Au replacing Ga in cubic GaAs (0 charge state, spin-1, near-C_3v symmetry) was studied in DD-PBE0 on HSE06 geometries (remark: the ground state is unsure; sensitive to the k-mesh), where its total arsenic spin population equals 1.43 electrons, its total gold spin population equals 0.30 electrons and its total gallium spin population equals 0.27 electrons.
Within DD-PBE0 on HSE06 geometries, As replacing N neighboring As replacing N in wurtzite GaN (space group P6_3mc) (q = +1, S = 1/2, approximate Cs symmetry) is found to have a total arsenic spin population of 0.53 electrons, a total gallium spin population of 0.22 electrons and a total nitrogen spin population of 0.26 electrons.
Within DFT-HSE06, As on Si's site next to S on O's site in alpha-quartz SiO2 (space group P3221) (charge 0, spin 1/2, about C1 symmetry) is found to have a total arsenic spin population of 0.28 electrons, a total oxygen spin population of 0.27 electrons, a total sulfur spin population of 0.44 electrons and a total silicon spin population of 0.01 electrons.